compound, case, theory, remark, reaction energy relative to the gas-phase molecule and the pristine glass (negative = exothermic) [eV]
"silicon-rich a-SiN:H ([H] = 13 at.%, cell composition Si52N56H16)", "reaction Si-Si + HF → Si-F + H-Si of one molecule with one Si-Si bond, cleaving one typical 2.33 Å bond, attacked Si center with 3 N and 1 Si ligands, leaving Si with 2 N and 2 Si, angles to the bond at the leaving atom 102°, 111° and 134°", r2SCAN on r2SCAN+rVV10 geometries, the same calculation in r2SCAN+rVV10 missed its lab check on reaction energies; the glass is a bond-switching model, -1.04